First-principles data

A neutral Sr vacancy (9-fold site) in Sr5Ge2Sb (space group Fmmm) (32-atom cell) was studied in GGA-PBEsol, where its DOS within ~0.4 eV of EF equals 0.407 states/eV per atom.

Neutral interstitial Cu in Au₂AgCuIn₂ (space group P4̄m2) (24-atom host supercell) was studied in GGA-PBEsol, where its DOS within ~0.4 eV of EF equals 0.342 states/eV per atom.

Within MGGAC, Ni substituting for Co in L21 MnCo₂Al (dopant: Ni, 6.25%) is found to have a DOS within ~0.4 eV of EF of 0.620 states/eV per atom, a spin polarization P close to the Fermi level of 25.97 %, a total magnetic moment per cell of 33.77 μB and a maximum local spin moment of 3.097 μB.

Within r²SCAN+rVV10, a neutral C vacancy in Y₂FeZnC (space group P4/mmm) (30-atom host supercell) (remark: doubtful) is found to have a DOS within ~0.4 eV of EF of 0.546 states/eV per atom, a spin polarization P close to the Fermi level of -9.47 %, a total magnetic moment per cell of 2.48 μB and a maximum local spin moment of 2.082 μB.

As substituting for S (site 3 of 3) in Ag₂GaS₃ (space group Cc) (sublattice concentration 1/24) was studied in HSE, where its DOS within ~0.4 eV of EF equals 0.423 states/eV per atom.

Ge substituting for Al (4-fold site) in PdAl₄Si (space group R3̄m) (sublattice concentration 1/16) was studied in r²SCAN, where its DOS within ~0.4 eV of EF equals 0.303 states/eV per atom.

Within r²SCAN+rVV10, a neutral Mn vacancy in TiMnTe₄ (space group P3̄m1) (24-atom host supercell) is found to have a DOS within ~0.4 eV of EF of 0.510 states/eV per atom, a spin polarization P close to the Fermi level of 16.34 %, a total magnetic moment per cell of 6.548 μB and a maximum local spin moment of 3.384 μB.

Within HSE12s, Mg2RhAu (space group P4/mmm) is found to have a DOS within ~0.4 eV of EF of 0.231 states/eV per atom.